Simulation summary

Compound & Symmetry & Method & Average distance between Ba and its 12 nearest neighbours [Å] & Average distance between Sr and its 12 nearest neighbours [Å] \\
\hline
ordered Ba$_{0.75}$Sr$_{0.25}$PtTe & C2/m & r²SCAN & 3.541 & 3.485 \\